DFT results

DFT (r2SCAN) predicts that hexagonal AcNaSbH (#187) (remark: doubtful) has a direction-averaged optical dielectric constant of 9.727 and a polarization-averaged long-wavelength refractive index of 3.119.
DFT (r2SCAN) gives ferroelectric LiTaO3 (R3c) a direction-averaged optical dielectric constant of 4.627, a polarization-averaged long-wavelength refractive index of 2.151 and a n$_{e}$ − n$_{o}$ of 0.009. Measurements on LiTaO3 (R3c) find an electronic permittivity of 4.75 (single crystal, at 500 nm, along c, square of index near 500 nm, not long-wavelength limit), a refractive index of 2.14 (single crystal) and a size of the birefringence of 0.002 (stoichiometric, negative sign).